Formula	System	Theory	Remark	Solute binding energy at the most stable site relative to a substitutional site in bulk Mo, negative if bound [eV]
Be-doped Σ9 (114)[11̄0] symmetric tilt grain boundary in bcc Mo	area per solute atom of 0.84 nm²	r2SCAN meta-GGA	this method missed its lab check	-1.23